Calculated properties

formula & case & theory & remark & result \\
\hline
α-cristobalite SiO2(101) with 4.9 single silanols per nm² & reaction In-O-H* + Ti(OMe)4 → In-O-Ti(OMe)3* + MeOH (next cycle's ligand exchange; following O-H* + InMe3 → O-InMe2* + CH4 and then O-InMe2* + H2O → O-InMe(OH)* + CH4 and then O-InMe(OH)* + H2O → O-In(OH)2* + CH4; the grafted In is bonded to one O and one OH of the surface), 1.63 nm² cell & r2SCAN+rVV10 & this method missed its lab check on barriers; the starting surface has a lower form & E(TS) − E(adsorbed reactants) 0.95 eV; barrier height measured from the separated reactants -1.17 eV; Ea,rev (from adsorbed products) 0.50 eV; effective activation barrier E_eff (maximum height of any state above any preceding state, desorption included) 1.65 eV \\
β-Si₃N₄(0001) with a mixed termination of 6.0 NH₂ nm⁻² and 6.0 NH nm⁻² & etch step (*N)2(*NH)Sn(NH2) + HCl(g) → (*N)2(*NH)SnCl + NH3(g) (HCl replacing NH2; Sn in place of the reacting Si atom), 1.50 nm² cell & HSE06-D3(BJ)//r2SCAN+rVV10 with a CCSD(T) cluster correction & r2SCAN+rVV10 missed its lab check on barriers; a higher saddle may lie on the way; the saddle covers only a later part of the step & reaction barrier relative to the initial structure of the pathway 0.31 eV; energy of the transition state with respect to the infinitely separated reactants -0.67 eV \\
bare Si(100)-p(2×2) with buckled dimers & reaction ZrCp(NMe2)3 → Zr(C5H5)(NMe2)2* + NMe2* (dissociative adsorption), 1.18 nm² cell & r2SCAN+rVV10 & this method missed its lab check on barriers; crowded by its periodic images & E(TS) − E(adsorbed reactants) 0.45 eV; barrier height measured from the separated reactants -3.22 eV; reverse barrier 0.78 eV \\
Ge(001)-(2×1):H & reaction SiH4(g) + H* → SiH3* + H2(g) (exchange with a surface group; the molecule's Si atom gives one of its own H atoms to the leaving group, and takes the surface's) at a surface Sn atom next to Ge, 2.56 nm² cell & r2SCAN+rVV10 & not checked against measurements; a lower path may exist & surface reaction barrier from the adsorbed reactant, E_act 2.38 eV; ETS − E(separated reactants) 2.18 eV; activation energy of the reverse reaction starting from the adsorbed products 2.57 eV; ΔE‡_overall, largest rise from any state to a subsequent one, desorption step included 2.38 eV \\